crystal, symmetry, system, theory, result
monoclinic As2SSe2, "C2/m, no. 12", "arsenic-site antimony (Sb_As) (6-fold site), 1-in-12 replacement", r²SCAN+D3(BJ), lattice constant a 13.79 Å; lattice constant b 3.688 Å; lattice constant c 9.545 Å; mean distance from the doped site to its 6 nearest neighbours 2.773 Å; change in volume per atom 1.849 %
monoclinic TaOs, "C2/c, no. 15", -, r2SCAN, lattice constant a 5.442 Å; lattice constant b 9.211 Å; lattice constant c 3.152 Å; density 19.13 g/cm³; mean distance to the nearest neighbour 2.700 Å; mean distance from Os to its 14 nearest neighbours 2.942 Å
tetragonal Ba2Au7Bi, "P-4m2, no. 115", "bismuth-site lead (Pb_Bi), 1-in-4 replacement", r2SCAN, lattice constant a 4.551 Å; lattice constant c 12.21 Å; mean distance from the doped site to its 8 nearest neighbours 3.046 Å; change in volume per atom 0.040 %
orthorhombic Ga4P3As, "Cmc21, no. 36", -, r2SCAN, lattice constant a 7.759 Å; lattice constant b 13.44 Å; lattice constant c 6.396 Å